Calculated properties

Calculations on the (10-10) surface of PbSnS2 [R-3m] (8.3 Å film) with LAK yield an ionization potential (IP) of 4.58 eV.
Experimentally, CdSe (P63mc) has an ionisation energy of 6.65 eV. With HSE06@PBE, we obtain for the (10-10) surface of wurtzite CdSe [P63mc] (14.9 Å film) an ionization potential (IP) of 6.21 eV.
With HSE06@PBE, we obtain for the K2NiF4-type Ba2ZrO4(001) surface (6.7 Å thin film) an ionization potential (IP) of 4.94 eV.
Calculations on the cubic MgTe(001) surface [Fm-3m] (14.9 Å thin film) with TPSS yield an ionization potential (IP) of 4.97 eV.